Formula & Symmetry & System & Functional & Remark & Tensile surface stress averaged over directions [N/m] \\
\hline
(10-14)-oriented NaHoSe2 surface & R-3m & terminated by NaHoSe2 over NaHoSe2 & r2SCAN+rVV10 & 4f levels left out & 0.6 \\
(10-10)-oriented Rh5B4 surface & P6_3/mmc & terminated by Rh (out of Rh3B4) over 2 B (out of Rh3B4), half a layer of Rh, Rh3B2 (out of Rh3B4), Rh2B4 (out of Rh3B4) and 4 Rh & r²SCAN & - & 2.8 \\
(100)-oriented TiV2N surface & P4/nmm & terminated by TiV2N over TiV2N & r²SCAN & - & 1.4 \\
(001)-oriented ScMnRh2 surface & P4/mmm & terminated by half a layer of Rh over ScMn & r²SCAN & - & 1.1 \\
(101)-oriented Cu7Ag surface & P4/mmm & terminated by half a layer of Cu over Cu, Cu, Cu and Ag & r²SCAN & - & 1.2 \\
(210)-oriented B1 lead selenide surface & - & terminated by PbSe over PbSe & r2SCAN+rVV10 & - & 0.0 \\
(31-3)-oriented Sc3Au2Ga4 surface & C2/m & terminated by Sc3Au2Ga4 over Sc3Au2Ga4 & r²SCAN & - & 2.3 \\
(100)-oriented pseudocubic Si3P4 surface & P-43m & terminated by half a layer of Si over 2 P & r²SCAN & - & 0.8 \\